Simulation summary

| formula | system | method | remark | result |
|---|---|---|---|---|
| Ru in place of one Si atom in the top plane of the Si-terminated MnP-type RhSi(011) surface | axes b < a < c | rev-vdW-DF2 | this method missed its lab check on pure metals | reaction energy ΔE for host + Ru(s) → Ru-substituted host + Si(s) 3.37 eV; energy of segregation from the corresponding site 4.2 Å deep to this site (negative if favorable) -0.60 eV |
| H in place of one Cu atom in the top plane of the Cu(111) surface | H sits at the side of the vacancy, whose formation is included | RPBE on rescaled rev-vdW-DF2 geometries | the same calculation in rev-vdW-DF2 missed its lab check on pure metals; metastable, as the impurity lies lower away from the site | substitution energy (H taken from gaseous ½ H2, Cu returned to solid Cu) 1.07 eV; energy of segregation from the corresponding site 4.1 Å deep to this site (negative if favorable) -0.22 eV |
| substitutional O at a site 4.6 Å below the W(100) surface | oxygen relaxes away from the ideal site | r²SCAN+rVV10 on rescaled rev-vdW-DF2 geometries | the same calculation in rev-vdW-DF2 missed its lab check on pure metals | reaction energy for substituting O for W, consuming H2O(g) and releasing H2(g) and W(s) 3.62 eV |
| one Al dopant at a first-layer Ir lattice site of the Ir(100) slab | - | BEEF-vdW on rescaled rev-vdW-DF2 geometries | the same calculation in rev-vdW-DF2 missed its lab check on pure metals; the real surface reconstructs, unlike this one | reaction energy ΔE for host + Al(s) → Al-substituted host + Ir(s) -1.67 eV; energy of segregation from the corresponding site 3.8 Å deep to this site (negative if favorable) -0.36 eV |
| one As atom filling a single Al vacancy 2.1 Å beneath the Al/Co-terminated (110) facet of CoAl | - | BEEF-vdW on rescaled rev-vdW-DF2 geometries | the same calculation in rev-vdW-DF2 missed its lab check on pure metals | substitution energy of As for Al (As referenced to gas-phase AsH3 minus 3/2 H2, Al to solid Al) 0.30 eV; energy of segregation from the corresponding site 4.1 Å deep to this site (negative if favorable) -0.44 eV |
| single Sn_Si defect 1.9 Å beneath the Si-terminated PtSi(011) surface | cell edges b₀ < a₀ < c₀ | r²SCAN+rVV10 on rescaled rev-vdW-DF2 geometries | the same calculation in rev-vdW-DF2 missed its lab check on pure metals; metastable, as the impurity lies lower away from the site | substitution energy E_sub (Sn from solid α-Sn, Si to solid Si) 0.94 eV; energy of segregation from the corresponding site 5.1 Å deep to this site (negative if favorable) 0.00 eV |
| substitutional P at a site 1.4 Å below the Mo(100) surface | - | rev-vdW-DF2 | this method missed its lab check on pure metals | substitution energy of P for Mo (P referenced to gas-phase PH3 minus 3/2 H2, Mo to solid Mo) -0.43 eV; energy of segregation from the corresponding site 4.6 Å deep to this site (negative if favorable) -0.54 eV |
| Zr substituting for one Sc atom at a depth of 4.9 Å in Al/Sc-terminated Al3Sc(111) | - | r²SCAN+rVV10 on rescaled rev-vdW-DF2 geometries | the same calculation in rev-vdW-DF2 missed its lab check on pure metals | reaction energy ΔE for host + Zr(s) → Zr-substituted host + Sc(s) -0.25 eV |
| Sn in place of one Al atom in the top plane of the Al/Rh-terminated RhAl(110) surface | - | r²SCAN+rVV10 on rescaled rev-vdW-DF2 geometries | the same calculation in rev-vdW-DF2 missed its lab check on pure metals | substitution energy E_sub (Sn from solid α-Sn, Al to solid Al) -0.04 eV; energy of segregation from the corresponding site 4.3 Å deep to this site (negative if favorable) -2.26 eV |
| O substituting for one Nb atom at a depth of 3.3 Å in Si-terminated NbSi2(10-12) | oxygen relaxes away from the ideal site | RPBE on rescaled rev-vdW-DF2 geometries | the same calculation in rev-vdW-DF2 missed its lab check on pure metals | reaction energy for substituting O for Nb, consuming H2O(g) and releasing H2(g) and Nb(s) 4.10 eV; energy of segregation from the corresponding site 4.1 Å deep to this site (negative if favorable) -0.40 eV |
| Rh substituting for one Co atom at a depth of 0.7 Å in Si-terminated CoSi2(111) | - | RPBE on rescaled rev-vdW-DF2 geometries | the same calculation in rev-vdW-DF2 missed its lab check on pure metals; the thin clean slab is slightly more stable with its upper planes slid | Rh-on-Co substitutional formation energy E_form with chemical potentials from the elemental solids (Co ferromagnetic) -0.38 eV; energy of segregation from the corresponding site 3.8 Å deep to this site (negative if favorable) -0.33 eV |
| B substituting for one Zr atom at a depth of 1.1 Å in Si-terminated ZrSi2(021) | axes c < a < b, B relaxes off the site | BEEF-vdW on rescaled rev-vdW-DF2 geometries | the same calculation in rev-vdW-DF2 missed its lab check on pure metals; metastable, as a structure with a displaced host atom lies over 1 eV lower | substitution energy of B for Zr (B referenced to gas-phase BH3 minus 3/2 H2, Zr to solid Zr) 3.59 eV |
| substitutional O at a site 2.3 Å below the Ru(10-11) surface | oxygen relaxes away from the ideal site | rev-vdW-DF2 | this method missed its lab check on pure metals; metastable, as the impurity lies over 1 eV lower away from the site | reaction energy for substituting O for Ru, consuming H2O(g) and releasing H2(g) and Ru(s) 3.82 eV; energy of segregation from the corresponding site 4.4 Å deep to this site (negative if favorable) 0.03 eV |
| Ti in place of one Ni atom in the top plane of the ferromagnetic Ni(111) surface | - | rev-vdW-DF2 | this method missed its lab check on pure metals | Ti-on-Ni substitutional formation energy E_form with chemical potentials from the elemental solids (Ni ferromagnetic) -1.48 eV; energy of segregation from the corresponding site 4.0 Å deep to this site (negative if favorable) 0.08 eV |
| substitutional Mg at a site 2.2 Å below the Nb(110) surface | - | RPBE on rescaled rev-vdW-DF2 geometries | the same calculation in rev-vdW-DF2 missed its lab check on pure metals | reaction energy ΔE for host + Mg(s) → Mg-substituted host + Nb(s) 1.07 eV; energy of segregation from the corresponding site 4.6 Å deep to this site (negative if favorable) 0.29 eV |
| Ru substituting for one Ni atom at a depth of 0.2 Å in Al/Ni-terminated NiAl(110) | - | r²SCAN+rVV10 on rescaled rev-vdW-DF2 geometries | the same calculation in rev-vdW-DF2 missed its lab check on pure metals | Ru-on-Ni substitutional formation energy E_form with chemical potentials from the elemental solids (Ni ferromagnetic) 0.09 eV; energy of segregation from the corresponding site 4.2 Å deep to this site (negative if favorable) 0.19 eV |
| substitutional Ru at a site 5.2 Å below the Rh(110) surface | - | rev-vdW-DF2 | this method missed its lab check on pure metals | reaction energy ΔE for host + Ru(s) → Ru-substituted host + Rh(s) 0.02 eV |
| Ru substituting for one Ti atom at a depth of 0.2 Å in Si/Ti-terminated Ti5Si3(0001) | - | RPBE on rescaled rev-vdW-DF2 geometries | the same calculation in rev-vdW-DF2 missed its lab check on pure metals | reaction energy ΔE for host + Ru(s) → Ru-substituted host + Ti(s) -0.08 eV; energy of segregation from the corresponding site 5.1 Å deep to this site (negative if favorable) -0.72 eV |
| W-substituted hexagonal MoSi2(10-11) (one Mo site, 4.6 Å below the Si-terminated surface) | - | RPBE on rescaled rev-vdW-DF2 geometries | the same calculation in rev-vdW-DF2 missed its lab check on pure metals | reaction energy ΔE for host + W(s) → W-substituted host + Mo(s) 0.50 eV |
| one Mo atom filling a single Co vacancy 4.3 Å beneath the Co/Si-terminated (100) facet of CoSi | - | RPBE on rescaled rev-vdW-DF2 geometries | the same calculation in rev-vdW-DF2 missed its lab check on pure metals; the clean slab may be magnetic | Mo-on-Co substitutional formation energy E_form with chemical potentials from the elemental solids (Co ferromagnetic) 1.75 eV |
| Sb substituting for one Ir atom at a depth of 4.4 Å in Al/Ir-terminated IrAl(110) | - | r²SCAN+rVV10 on rescaled rev-vdW-DF2 geometries | the same calculation in rev-vdW-DF2 missed its lab check on pure metals | substitution energy of Sb for Ir (Sb referenced to gas-phase SbH3 minus 3/2 H2, Ir to solid Ir) 3.81 eV |
| I in place of one Ru atom 4.3 Å below the Al-terminated RuAl(100) surface | - | BEEF-vdW on rescaled rev-vdW-DF2 geometries | the same calculation in rev-vdW-DF2 missed its lab check on pure metals | reaction energy for substituting I for Ru, consuming HI(g) and yielding ½ H2(g) and Ru(s) 4.06 eV |
| one tungsten atom incorporated on the titanium sublattice of C54-type TiSi2 at 4.7 Å below the silicon-terminated (111) face | axis convention a < b < c | rev-vdW-DF2 | this method missed its lab check on pure metals; the clean surface is partly reconstructed | reaction energy ΔE for host + W(s) → W-substituted host + Ti(s) 0.82 eV |
| Mg in place of one Al atom in the top plane of the Al-terminated Al3Ta(110) surface | - | RPBE on rescaled rev-vdW-DF2 geometries | the same calculation in rev-vdW-DF2 missed its lab check on pure metals | reaction energy ΔE for host + Mg(s) → Mg-substituted host + Al(s) 0.31 eV; energy of segregation from the corresponding site 5.3 Å deep to this site (negative if favorable) -0.66 eV |
| single Ti_Si defect 4.5 Å beneath the Si-terminated IrSi(011) surface | cell edges b₀ < a₀ < c₀ | r²SCAN+rVV10 on rescaled rev-vdW-DF2 geometries | the same calculation in rev-vdW-DF2 missed its lab check on pure metals; a whole plane shifted sideways, so it may depend on the slab's size | reaction energy ΔE for host + Ti(s) → Ti-substituted host + Si(s) 0.26 eV |
| one gallium atom incorporated on the silicon sublattice in the outermost plane of the silicon-terminated (110) face of Mo3Si | - | BEEF-vdW on rescaled rev-vdW-DF2 geometries | the same calculation in rev-vdW-DF2 missed its lab check on pure metals | substitution energy of Ga for Si (Ga referenced to gas-phase GaH3 minus 3/2 H2, Si to solid Si) -1.01 eV; energy of segregation from the corresponding site 3.2 Å deep to this site (negative if favorable) -0.26 eV |
| Ni/Si-terminated NiSi(111) with one Si atom in the outermost plane replaced by Ag | cell edges b₀ < a₀ < c₀ | RPBE on rescaled rev-vdW-DF2 geometries | the same calculation in rev-vdW-DF2 missed its lab check on pure metals | reaction energy ΔE for host + Ag(s) → Ag-substituted host + Si(s) 0.59 eV; energy of segregation from the corresponding site 4.9 Å deep to this site (negative if favorable) -1.23 eV |
| substitutional Zn on the Ta site in amorphous TaC | site-averaged | DFT-r2SCAN | not checked against measurements; a learned potential made the glass | substitution energy relative to bulk Zn and bulk Ta 2.71 eV |
| substitutional Ru on the Ta site in amorphous TaB2 | site-averaged | PBEsol on r²SCAN geometries | not checked against measurements; a learned potential made the glass | substitution energy relative to bulk Ru and bulk Ta 1.37 eV |
| F in place of one Si atom 0.4 Å below the Sc-terminated ScSi(010) surface | axes c < a < b, F relaxes off the site | RPBE on rescaled rev-vdW-DF2 geometries | the same calculation in rev-vdW-DF2 missed its lab check on pure metals; run without spin, though it may be magnetic | reaction energy for substituting F for Si, consuming HF(g) and yielding ½ H2(g) and Si(s) -0.67 eV; energy of segregation from the corresponding site 5.4 Å deep to this site (negative if favorable) -1.25 eV |
| one silicon atom incorporated at the tantalum lattice site 0.8 Å below the TaSi2 (10-12) surface terminated by silicon | silicon relaxes away from the ideal site | BEEF-vdW on rescaled rev-vdW-DF2 geometries | the same calculation in rev-vdW-DF2 missed its lab check on pure metals | reaction energy ΔE for host + Si(s) → Si-substituted host + Ta(s) 2.50 eV; energy of segregation from the corresponding site 4.2 Å deep to this site (negative if favorable) -1.55 eV |
| Mo in place of one Si atom 3.5 Å below the Ni-terminated δ-Ni2Si(100) surface | axes b < a < c | RPBE on rescaled rev-vdW-DF2 geometries | the same calculation in rev-vdW-DF2 missed its lab check on pure metals; the clean slab may be magnetic; metastable, as a structure with a displaced host atom lies lower | reaction energy ΔE for host + Mo(s) → Mo-substituted host + Si(s) 2.66 eV |